Within r2SCAN, Al4GaCuO8 (space group F-43m) is found to have a density of 4.67 g/cm³ and a cohesive energy per atom of 5.85 eV per atom.
Within r²SCAN+rVV10, NbSe5 (space group Cmcm) is found to have a density of 5.42 g/cm³, an energy above the convex hull of competing phases of 61 meV per atom, a cohesive energy per atom of 3.86 eV per atom and a D(E_F) of 0.24 per eV per atom.
PdNi2Fe2As4 (space group P21/m) was studied in r²SCAN+rVV10, where its density equals 8.17 g/cm³, its energy above the convex hull of competing phases equals 89 meV per atom, its cohesive energy per atom equals 4.22 eV per atom and its D(E_F) equals 0.47 per eV per atom.
NbHfLaO5 (space group Pca21) was studied in r2SCAN, where its density equals 7.49 g/cm³, its energy above the convex hull of competing phases equals 43 meV per atom and its cohesive energy per atom equals 7.31 eV per atom.
SnZrBaO5 (space group I-4m2) was studied in r2SCAN, where its density equals 6.25 g/cm³, its energy above the convex hull of competing phases equals 52 meV per atom and its cohesive energy per atom equals 6.06 eV per atom.
TiY2N2 (space group Pbcm) was studied in r2SCAN, where its density equals 5.51 g/cm³, its cohesive energy per atom equals 6.06 eV per atom and its D(E_F) equals 0.233 per eV per atom.
Within r2SCAN, ZrSrO3 (space group P63/mmc) is found to have a density of 4.80 g/cm³, an energy above the convex hull of competing phases of 284 meV per atom and a cohesive energy per atom of 6.51 eV per atom. In experiments on ZrSrO3 (Pnma), the density is 5.48 g/cm³.
Within r2SCAN, Fe4V9B2 (space group Cmmm) is found to have a density of 6.63 g/cm³, an energy above the convex hull of competing phases of 40 meV per atom, a cohesive energy per atom of 5.16 eV per atom and a D(E_F) of 0.70 per eV per atom.
Within r²SCAN+rVV10, NbFe2Sb (space group P4/mmm) is found to have a density of 8.64 g/cm³, an energy above the convex hull of competing phases of 327 meV per atom, a cohesive energy per atom of 4.73 eV per atom and a D(E_F) of 0.47 per eV per atom.
NiTlCs2ICl5 (space group I4/mmm) was studied in r²SCAN+rVV10, where its density equals 4.57 g/cm³ and its cohesive energy per atom equals 3.16 eV per atom.
Within r2SCAN, Be2Co3V (space group P-3m1) is found to have a density of 7.11 g/cm³, an energy above the convex hull of competing phases of 37 meV per atom, a cohesive energy per atom of 4.63 eV per atom and a D(E_F) of 0.16 per eV per atom.
RuCa2O5 (space group P21/c) was studied in r2SCAN, where its density equals 4.34 g/cm³, its energy above the convex hull of competing phases equals 35 meV per atom and its cohesive energy per atom equals 5.26 eV per atom.